Simulation summary

compound & symmetry & functional & V_AFQMC [A^3/atom] \\
\hline
BrCsI & I4/mmm & AFQMC on the volume (with the RPA's size correction and r2SCAN's curve) & 47.92 \\